Simulation summary

formula	space group	experiment	method	remark	elastic Debye temperature [K]
trigonal RbGaSbH	P3m1, #156	-	PBEsol	-	220.5
SnSiO4	Cmmm	-	r2SCAN	-	755.7
orthorhombic ordered Hg0.5Cd0.5Se0.25Te0.75	Fmm2, #42	-	r2SCAN	-	149.6
TiNb2Al9	Fmmm	-	PBEsol	-	652.5
ScGa2N3	Imm2	-	PBEsol	-	508.1
face-centered tetragonal indium metal	-	Debye temperature 108 K (tetragonal, 0 K, calorimetric)	PBEsol	-	117.2
orthorhombic Cd4MnSe2Te3	Imm2, #44	-	PBEsol	not the ground state	166.9
monoclinic Ga3BN2As2	Cm, #8	-	PBEsol	-	465.0
Rb2K2Sr3CaBi4	Fmm2	-	PBEsol	-	117.6
orthorhombic Sc2Ni2Ge	Immm, #71	-	PBEsol	-	366.8
tetragonal BeZnGe2As4	I-4, #82	-	PBEsol	-	358.5
orthorhombic PbHg2ZnS4	Pmm2, #25	-	PET-MAD-S 1.6+D3(BJ) (machine-learned potential)	doubtful: it relaxed to a cell whose proportions differ from the given one's by over 8%	132.8
cubic Ba2SnPbO6	Fm-3m, #225	-	PBEsol	-	429.7
orthorhombic AgPSe	Pnma, #62	-	PBEsol	-	207.8
LuNbS4	C2/c	-	SevenNet-l3i5+D3(BJ) (machine-learned potential)	-	283.6
monoclinic ZrNbCN	P2_1/m, #11	-	PBEsol	-	708.3